DFT results

When Rb4RuO4 (C2/m) is calculated with HSE06 (remark: without LO-TO splitting), the top zone-centre optical mode is 717 1/cm. We ran LDA on AgAl4LaMg (P4/mmm) and found that its calculated VBM–CBM gap is 0.00 eV.